Compound  Space group  Case  Method  Remark  Result
rutile tin dioxide  -  substitutional N on the O site (N_O), total magnetic moment 0 μB for q = +5 and 1 μB for q = +4  HSE06 hybrid DFT  it has rearranged away from the named sites; the same atoms are lower as another defect; an unsure charge correction; such barriers missed their lab check, and real ones can be far lower  Marcus capture barrier (electron capture at charge +5) 0.14 eV; classical capture barrier from the configuration-coordinate curves (hole capture at charge +4) 0.26 eV; Marcus capture barrier (hole capture at charge +4) 0.25 eV
beta-Si3N4  P63/m  C on Si's site next to a vacancy of N, on the N site with 3 Si neighbours at a mean 1.73 Å, net spin 1 μB at charge +2 and 0 μB at charge +1  HISS  one charge is never the lowest (negative U); such barriers missed their lab check, and real ones can be far lower  Marcus capture barrier (electron capture at charge +2) 2.28 eV; classical capture barrier from the configuration-coordinate curves (hole capture at charge +1) 0.09 eV; Marcus capture barrier (hole capture at charge +1) 0.09 eV
bixbyite indium oxide  -  substitutional Os on the In site (Os_In), 6-coordinate In site, mean In–O bond length 2.18 Å, spin-only moments 3 μB (charge +2) and 2 μB (charge +1)  DD-r2SCAN  such barriers missed their lab check, and real ones can be far lower  Marcus capture barrier (electron capture at charge +2) 0.01 eV
silicon  -  N–Pt defect pair (N_Si–Pt_Si), total magnetic moment 0 μB for q = +1 and 1 μB for q = 0  r2SCAN meta-GGA  one charge is never the lowest (negative U); such barriers missed their lab check, and real ones can be far lower  Marcus capture barrier (hole capture at charge 0) 0.19 eV
gallium arsenide  -  Sn–vacancy defect pair (Sn_Ga–V_Ga), total magnetic moment 2 μB for q = 0 and 1 μB for q = -1  r2SCAN meta-GGA  the carrier changes its orbital on the way; depends on the cell's size; such barriers missed their lab check, and real ones can be far lower  Marcus capture barrier (electron capture at charge 0) 1.39 eV; Marcus capture barrier (hole capture at charge -1) 0.04 eV
3C-silicon carbide  F-43m  substitutional Rh on the Si site (Rh_Si), total magnetic moment 0 μB for q = +1 and 1 μB for q = 0  HSE06 hybrid DFT  such barriers missed their lab check, and real ones can be far lower  Marcus capture barrier (electron capture at charge +1) 0.05 eV; classical capture barrier from the configuration-coordinate curves (hole capture at charge 0) 1.86 eV; Marcus capture barrier (hole capture at charge 0) 1.51 eV
zinc telluride  -  Te vacancy (V_Te), total magnetic moment 1 μB for q = +1 and 0 μB for q = 0  HSE06 hybrid DFT  one charge is never the lowest (negative U); one vibration describes it poorly; from an extrapolated curve; such barriers missed their lab check, and real ones can be far lower  Marcus capture barrier (electron capture at charge +1) 0.10 eV; classical capture barrier from the configuration-coordinate curves (hole capture at charge 0) 0.04 eV; Marcus capture barrier (hole capture at charge 0) 0.05 eV
cubic diamond (carbon)  -  Ag at a substitutional site (Ag_C), total magnetic moment 1 μB for q = +2 and 2 μB for q = +1  DD-r2SCAN  the spin is unsure; the carrier changes its orbital on the way; such barriers missed their lab check, and real ones can be far lower  Marcus capture barrier (hole capture at charge +1) 0.11 eV
HZO  Pc  Y–H defect pair (Y_Zr–Hᵢ), total magnetic moment 1 μB for q = +1 and 0 μB for q = 0, metastable configuration at q = 0  HISS  the same atoms are lower as another defect; the carrier changes its orbital on the way; the host also self-traps holes; such barriers missed their lab check, and real ones can be far lower  Marcus capture barrier (hole capture at charge 0) 0.03 eV
beta-gallium oxide  C2/m  Ca–vacancy defect pair (Ca_Ga–V_Ga), on Ga bonded to 4 O at 1.84 Å on average and Ga bonded to 6 O at 2.00 Å on average, magnetization 2 μB per cell at charge 0 and 1 μB per cell at charge -1  HSE06 hybrid DFT  the same atoms are lower as another defect; such barriers missed their lab check, and real ones can be far lower  Marcus capture barrier (electron capture at charge 0) 0.35 eV
aluminum nitride  -  interstitial N (Nᵢ), total magnetic moment 1 μB for q = 0 and 0 μB for q = -1  HSE06 hybrid DFT  other motions may carry the capture; such barriers missed their lab check, and real ones can be far lower  Marcus capture barrier (electron capture at charge 0) 0.52 eV
gallium phosphide  -  substitutional Pd on the Ga site (Pd_Ga), total magnetic moment 3 μB for q = 0 and 2 μB for q = -1  HSE06 hybrid DFT  the spin is unsure; such barriers missed their lab check, and real ones can be far lower  Marcus capture barrier (electron capture at charge 0) 2.06 eV; Marcus capture barrier (hole capture at charge -1) 0.43 eV